Computed values

We ran MACE-MPA-0+D3(BJ) (machine-learned potential) on Se substituting for Te in ZnSb2Te in R3m (1 in 7) and found that its ΔE_sub is -0.5 eV.
When W replacing Mo (W_Mo) in TiV2MoN4 in P3m1, no. 156 (substitution level 1/4) is calculated with r2SCAN, the ΔE_sub is 0.1 eV.
When Pb replacing Mo (Pb_Mo) in beta-molybdenum diboride in R-3m, no. 166 (substitution level 1/8) is calculated with PBEsol, the ΔE_sub is 7.3 eV.
We ran HSE06 on Si replacing Zn (Si_Zn) (site 2 of 5) in zinc sulphide in Cm, no. 8 (substitution level 1/15) and found that its ΔE_sub is 3.4 eV.
When Ga replacing Zn (Ga_Zn) (site 1 of 2) in zinc telluride in Pmmn, no. 59 (substitution level 1/12) is calculated with PBEsol+D3(BJ) (remark: doubtful: it includes the strain energy of another functional's geometry), the ΔE_sub is 0.4 eV.
When B replacing Si (B_Si) in chromium silicon telluride in R-3, no. 148 (substitution level 1/6) is calculated with r²SCAN+D3(BJ), the ΔE_sub is 0.8 eV.
We ran HSE06 on Cu replacing Ni (Cu_Ni) in eta-Ti4Ni2O (substitution level 1/8) (remark: doubtful: it includes the strain energy of another functional's geometry) and found that its ΔE_sub is 0.6 eV.
We ran PET-OMat-S (machine-learned potential) on W replacing Al (W_Al) in Ti2AlC MAX phase (substitution level 1/8) and found that its ΔE_sub is 2.2 eV.